First-principles data

formula & case & method & remark & result \\
\hline
P42/nmc tetragonal HfO₂ containing 18.8% germanium on the metal sites & fully relaxed Hf₂₆Ge₆O₆₄ supercell, one special quasi-random structure & DFT (r2SCAN) & not checked against measurements; the tetragonal cell is distorted, and is tetragonal only on average & shortest edge of the pseudocubic cell 4.982 Å; middle edge of the pseudocubic cell 5.038 Å; longest edge of the pseudocubic cell 5.279 Å \\
gas-phase ion-pair formation e⁻ + GaMe2F → GaMeF⁺ + CH3⁻ + e⁻ & - & B2GP-PLYP-D3(BJ)//ωB97X-D3(BJ) & not checked against measurements & thermochemical threshold energy at 0 K 10.47 eV \\
Nb(110) with 4.9 Cl per nm² on its terrace & etch step *NbOCl2 + *Cl → NbOCl3(g) (the Nb is an adatom, and takes Cl from the terrace), 1.23 nm² cell & RPBE//r²SCAN+rVV10 & not checked against measurements; the initial surface has a lower form & activation barrier 0.16 eV \\
bare TiN(100) surface relative to an amorphous Si₃N₄ surface with NH₂ and NH densities of 4.3 and 4.3 nm⁻² & initial uptake of bis(ethylcyclopentadienyl)ruthenium after the inhibitor butanal (100 Pa; a full layer wherever it stays), precursor gas at 10 Pa & transition-state theory on optB88-vdW//r²SCAN+rVV10 (no better than guessing on published processes) & r2SCAN+rVV10 missed its lab check on sticking probabilities; first steps on ideal surfaces, not a film's selectivity; one patch of a glass that a learned potential made; the slab has a lower form; this approach missed its lab check on selectivity; uptake on Si3N4 is rough; uptake on TiN(100) is rough & log10 of the uptake rate on TiN(100) over that on Si3N4 (150 °C) -10.7; log10 of the uptake rate on TiN(100) over that on Si3N4 (250 °C) -8.5; log10 of the uptake rate on TiN(100) over that on Si3N4 (350 °C) -7.1 \\